## monoclinic HfO2(-111) chlorinated to 2.3 Cl/nm² at terminal sites and 6.9 Cl/nm² at bridging sites, Mo(CO)6 adsorbed, surface cell area 1.31 nm²
transition-state theory on ωB97M-V//r2SCAN+rVV10 results
remark: not checked against measurements; includes the strain of a crowded layer
decadic logarithm of the molecular desorption rate constant in s⁻¹ at 150 °C: 11.6
decadic logarithm of the molecular desorption rate constant in s⁻¹ at 250 °C: 12.6

## TiN(100) (clean surface), reaction SiMe2(nOct)(NMe2) → C12H28NSi* + H* (by C-H scission, on the surface's metal atoms; SiMe2(nOct)(NMe2) = (dimethylamino)dimethyl(octyl)silane), 1.78 nm² supercell, gas pressure 10 Pa
transition-state theory on r2SCAN+rVV10 results
remark: this method missed its lab check on sticking probabilities; assumes that the H is carried off; crowded by its periodic images; with estimated vibrations
log10 of the net rate per site in s⁻¹ at 150 °C, ignoring competing reactions: -6.8
log10 of the net rate per site in s⁻¹ at 250 °C, ignoring competing reactions: -3.2
log10 of the net rate per site in s⁻¹ at 350 °C, ignoring competing reactions: -3.0
log10 of the net rate per site in s⁻¹ at 450 °C, ignoring competing reactions: -3.2

## F-terminated amorphous SiO2 (4.1 F nm⁻²), reaction F* + Hf(MeCp)2Me(OMe) → OMe* + Hf(MeCp)2MeF (Hf(MeCp)2Me(OMe) = methoxo(methyl)bis(methylcyclopentadienyl)hafnium), surface cell area 1.45 nm²
optB88-vdW//r2SCAN+rVV10 results
remark: r2SCAN+rVV10 missed its lab check on barriers; a higher saddle may lie on the way; an unconfirmed saddle; one patch of a glass that a learned potential made; the slab has a lower form
transition-state energy referenced to the reactants at infinite separation: -0.40 eV

## bare W(110), reaction HfCl4 → HfCl3* + Cl* at a full inhibitor layer of 1-octanethiol (bound by OctSH → C8H17S* + ½ H2; 6.1 per nm²), 1.48 nm² cell, gas at 10 Pa
transition-state theory on optB88-vdW//r2SCAN+rVV10 results
remark: not checked against measurements; a higher saddle may lie on the way; an unconfirmed saddle; the product can fall back, so it assumes a further step that takes 1 s; with estimated vibrations
log10 of the net rate per site in s⁻¹ at 150 °C, ignoring competing reactions: -51.3
log10 of the net rate per site in s⁻¹ at 250 °C, ignoring competing reactions: -44.2
log10 of the net rate per site in s⁻¹ at 350 °C, ignoring competing reactions: -39.3

## Ru (0001), bare, bis(ethylcyclopentadienyl)ruthenium adsorbed on a full inhibitor layer of (dimethylamino)dimethyl(octyl)silane (bound by SiMe2(nOct)(NMe2) → SiC12H28N* + ½ H2; 1.9 per nm²), surface cell area 1.57 nm²
transition-state theory on r2SCAN+rVV10 results
remark: not checked against measurements; the inhibitors move aside, over an unknown barrier; with estimated vibrations
Arrhenius activation energy of molecular desorption at 250 °C: 0.94 eV
log10 of the attempt frequency for molecular desorption in s⁻¹ at 250 °C: 18.2
decadic logarithm of the molecular desorption rate constant in s⁻¹ at 150 °C: 7.1
decadic logarithm of the molecular desorption rate constant in s⁻¹ at 250 °C: 9.2
decadic logarithm of the molecular desorption rate constant in s⁻¹ at 350 °C: 10.7